Calculated properties

SrCu2SiTe4 (I222) | LDA | volume: 26.3 Å³/atom